DFT results

[PBE against the same structure] In1 Mg3 (Fm-3m), compare: structure: PBE energy above the lower-lying structure in the trial's report = 46 meV/atom
[PBE against the same structure] alpha-LaB3O6, compare: structure: PBE energy above the lower-lying structure in the trial's report = -13 meV/atom
[PBE against the same structure] Ba1 Ir2 P2 (I4/mmm), compare: structure: PBE energy above the lower-lying structure in the trial's report = 27 meV/atom
[PBE against the same structure] Pt1 Si1 Zn1 (F-43m), compare: structure: PBE energy above the lower-lying structure in the trial's report = 62 meV/atom